CrIr5 [Cmmm], moments aligned ↑↑↓ by r²SCAN -> largest on-site spin moment 2.408 μB
ScCuF6 [R-3m] by HSE06 -> largest on-site spin moment 1.209 μB
CaCr2S4 [P2/m], moments aligned ↑↑↓ by TASK -> largest on-site spin moment 3.029 μB
Th3P4-type Sm3S4 by HSE06 -> largest on-site spin moment 5.275 μB
Cr4SiN3 [P63/mmc] by HSE06 (remark: not the ground state) -> largest on-site spin moment 2.875 μB
MnTiVTe4 [Cm] by HSE06 (remark: not the ground state; doubtful) -> largest on-site spin moment 4.152 μB
HfCrRuAl [F-43m] by WC -> largest on-site spin moment 2.771 μB
FeGaO4 [I41md], +1.6% equibiaxial strain in (001) by r²SCAN -> largest on-site spin moment 2.308 μB, avg. in-plane stress (+ = tension) 5.481 GPa, DOS within ~0.4 eV of EF 0.161 states/eV per atom